Simulation summary

According to rev-vdW-DF2, Ga2AlIn2ScN6 (Cm) has a harmonic average of the effective mass of holes over crystal directions of 0.689 m0.
At the mBJ level, Ti2BiNaO6 (R3) shows a harmonic average of the effective mass of holes over crystal directions of 2.715 m0.